First-principles data

With Stillinger-Weber (force field), we obtain for Cd$_{3}$Hg$_{2}$S$_{4}$Te (space group Imm2) (biaxially strained by +1.5% in the (100) plane) a minimum optical phonon frequency ω$_{min}$ at the Γ point (imaginary modes negative) of 43.47 cm^-1.
With DFT-LDA, we obtain for YMnF6 (space group Fm-3m) a minimum optical phonon frequency ω$_{min}$ at the Γ point (imaginary modes negative) of -49.01 cm^-1.